Simulation summary

According to HSE06-D3(BJ) on r2SCAN+rVV10 geometries, ZrSSe/SnS2 heterobilayer (top/bottom) in AbC/CaB stacking, upper layer S-Zr-Se bottom to top (site order bottom to top, uppercase = anion, coherently strained layers) (remark: not checked against measurements) has a potential step ΔV (upper minus lower vacuum) of -110.3 mV.
At the rev-vdW-DF2 level, the band of the wag of GeH2 bonded to two Ge (one mode per cell) at the reacting site after the step Ge2H6(g) → Ge2H5* + H* (at the two atoms of one dimer (bare Ge and bare Ge)) on Si(001)-(2×1):H surface (termination intact outside the sites involved) (A_cell = 2.4 nm²) (remark: the product may have lower forms) shows an ω_harm of 582 cm⁻¹.